RPBE//r2SCAN+rVV10 run on 4H-SiC(000-1), with one H on each top C atom, after replacing 9.2 H per nm² by Br, 0.98 nm² cell (remark: a rebuilt layer, which a real surface needn't reach; on the hexagonally stacked one of this polytype's two terraces; r2SCAN+rVV10 missed its lab check on level shifts) finished: ΔE_vac vs. the unmodified surface (referenced to the potential deep in the slab) = 2.24 eV
transition-state theory on HSE06-D3(BJ)//r2SCAN+rVV10 with a ωB97M-V cluster correction run on α-cristobalite SiO2(101) surface with 4.9 single silanol groups/nm², reaction O-H* + GeCl4 + pyridine → O-GeCl3* + pyridine·HCl (first ligand exchange), 1.63 nm² supercell (remark: r2SCAN+rVV10 missed its lab check on barriers; the products lie above the transition state) finished: log10 surface reaction rate constant (s⁻¹, from the adsorbed state, 100 °C) = 5.4, log10 surface reaction rate constant (s⁻¹, from the adsorbed state, 200 °C) = 6.7, log10 surface reaction rate constant (s⁻¹, from the adsorbed state, 300 °C) = 7.5, log10 surface reaction rate constant (s⁻¹, from the adsorbed state, 400 °C) = 8.1
LAK on r2SCAN geometries run on InGaZnO4 in a low-density amorphous state at 4.75 g/cm³, Ga atom (neighbours O at 1.84, 1.86 and 2.16 Å; nearest metal Zn at 2.99 Å; 2.95 Å from the defect) with the most spin in its sphere at an O vacancy with one H 3.6 Å away (charge 0; as H on metal; the missing O was bonded to 1 In, 2 Ga and 1 Zn; the metals nearest to the vacant site are Ga at 1.8 Å, Zn at 2.7 Å, Ga at 3.0 Å, Ga at 3.4 Å and Ga at 3.7 Å) (remark: a learned potential made the glass; this form is never the stable one in HSE06) finished: s-orbital spin population in the atom's PAW sphere = 0.215 electrons, p-orbital spin population in the atom's PAW sphere = 0.112 electrons, nd↑ − nd↓ in the atom's PAW sphere = 0.003 electrons
r2SCAN+rVV10 run on MoOCl4 adsorbed on bare monoclinic HfO2(-111), coverage 0.76 per nm², intact finished: net charge of the adsorbed species by Bader partitioning = -0.37 e, ΔE_vac on adsorption = 0.68 eV
r2SCAN run on Si-I, (Bi_Si–S_Si) defect complex, q = 0, point group Cs, approximately C_3v finished: mean S–Si distance over 3 neighbors of the defect S atom in a 64-site cell with one k-point = 2.314 Å, total magnetic moment (spin contribution) = 1 μB
RPBE on rescaled r2SCAN geometries run on NiAl in No. 221, F_Ni–O_Ni defect pair, with both F and O off-center,, CsCl type, 108-site supercell, r = 2.39 Å (lattice-site distance 4.05 Å), 2 common host neighbours, F has 2 Al nearest neighbours, O has 4 Al and 1 Ni (remark: not checked against measurements; may include binding to the vacancies beside the guests; the interaction reaches far, so further shells and periodic images may matter) finished: binding energy (positive for attraction) = 0.458 eV
transition-state theory on rev-vdW-DF2//r2SCAN+rVV10 run on fluorinated ZnO(10-10) in the wurtzite structure, 11.9×10¹⁴ F/cm², ligand transfer F* + SiF3Cl → Cl* + SiF4, which hands Cl to a top Zn atom (originally bonded to 4 F and 1 O), 1.34 nm² surface cell (remark: r2SCAN+rVV10 missed its lab check on barriers; a higher saddle may lie on the way; other bonds change too; the saddle covers only a later part of the step; the saddle may be that of another motion; the surface is metastable, as it has a lower form) finished: log10 of the rate per empty site in s⁻¹ for gas-phase reactant at 1 Torr crossing the barrier at 150 °C = -4.4, log10 of the rate per empty site in s⁻¹ for gas-phase reactant at 1 Torr crossing the barrier at 250 °C = -3.8, log10 of the rate per empty site in s⁻¹ for gas-phase reactant at 1 Torr crossing the barrier at 350 °C = -3.3, log10 of the rate coefficient in s⁻¹ for crossing the activation barrier from an intermediate, 150 °C = 8.1, log10 of the rate coefficient in s⁻¹ for crossing the activation barrier from an intermediate, 250 °C = 9.1, log10 of the rate coefficient in s⁻¹ for crossing the activation barrier from an intermediate, 350 °C = 9.8
PBEsol on r2SCAN+rVV10 geometries run on (001)-oriented polar orthorhombic Hf0.5Zr0.5O2 (space group Pca2_1) between short-circuited oxygen-terminated RuO2(100) electrodes, 8 cation planes thick, ordered alloy, rutile RuO2 strained to fit the film, abrupt single-domain model, polarization counted from cubic fluorite, with 1/2 O added and 1/2 H added for each outermost cation at its top interface, at the bottom electrode (remark: the same calculation in r2SCAN+rVV10 missed its lab check; sensitive to spin; includes any change in the interface's bonding) finished: change in electron Schottky barrier height on polarization reversal (P away from minus toward the electrode) = 1.39 eV